Task: estimate the r²SCAN result for Ti2V4Al3N3 [C2/c].
Answer: states at the Fermi level per eV per atom of its element (Ti 3d) 0.51, states at the Fermi level per eV per atom of its element (V 3d) 0.86, states at the Fermi level per eV per atom of its element (Al 3p) 0.071 and states at the Fermi level per eV per atom of its element (N 2p) 0.055